Simulation summary

ensemble Monte Carlo (on r2SCAN's valleys corrected by HSE06) run on Ruddlesden-Popper Ba2SnO4 (I4/mmm), bands: hse06, direction: fastest, kelvin: 213, field: 300, length: 50 finished: maximum drift velocity of electrons at 213 K = 1.82 10⁷ cm/s, field at which electrons reach 90% of their maximum velocity at 213 K = 400 kV/cm, fall of the electrons' velocity between the field of its maximum and twice that field at 213 K = 18 %, drift velocity of electrons at 300 kV/cm and 213 K = 1.44 10⁷ cm/s, mean energy of electrons at 300 kV/cm and 213 K = 0.080 eV, mean velocity of electrons over their first 50 nm at 300 kV/cm and 213 K = 1.41 10⁷ cm/s